DFT results

compound, space group, system, functional, remark, isotropic ¹⁷O hyperfine coupling a [MHz], axial ¹⁷O hyperfine coupling b (A∥ = a + 2b) [MHz], quadrupole coupling eQVzz/h of ¹⁷O [MHz], net spin on the atom (in its Voronoi cell) [electrons]
alpha-Al2O3, No. 167, "Mg-Ga pair (Mg_Al–Ga_Al), charge +2, spin 3/2, about C1 symmetry, nucleus: O with 4 Al at 1.87 to 2.02 Å, 4.47 Å from the atom with the most spin", PBEsol on HSE06 geometries, -, -4.16, -8.58, -1.15, 0.158
monoclinic HfO2, P21/c, "La on Hf's site, charge +2, spin 3/2, about C1 symmetry, nucleus: O with 1 O at 2.09 Å and 4 Hf at 2.20 to 2.45 Å, 8.04 Å from the atom with the most spin", DD-PBE0 on HSE06 geometries, "a lower, rearranged state exists", -23.9, -24.4, -7.18, 0.451